Computed values

- single Co adatom on the Al(111) surface whose outermost layer is one-quarter Pt: r2SCAN+rVV10 (remark: this method missed its lab check on metal adatoms; a lower site may have been missed; functionals disagree on its spin; the added element's arrangement is assumed; one such structure, met by chance) Ead from the free atom, after surface incorporation or rearrangement -5.772 eV